| crystal | space group | method | remark | formation energy from the elements [eV per atom] |
|---|---|---|---|---|
| Ca3PdGa3Ge2 | P-62m | LDA | doubtful: it includes the strain energy of another functional's geometry | -0.69 |
| tetragonal GaTi$_{2}$Zn | P4/mmm, No. 123 | PET-OMat-S (machine-learned potential) | - | -0.36 |